Simulation summary

Formula & Functional & Remark & Reaction energy (each species adsorbed separately) [eV] \\
\hline
elementary step CH$_3$C(C)CHC(C)CH$_3$* + * → CH$_3$C(C)CH* + CH$_3$CC* on Ru(0001) & rev-vdW-DF2 & not checked against measurements & 0.49 \\
reaction Ti(N(CH3)2)(NH2)* → Ti(N(CH3)2)* + NH2* on N/Ti-terminated TiN(100) & optB88-vdW//rev-vdW-DF2 & this method puts whole depositions too far uphill & 1.91 \\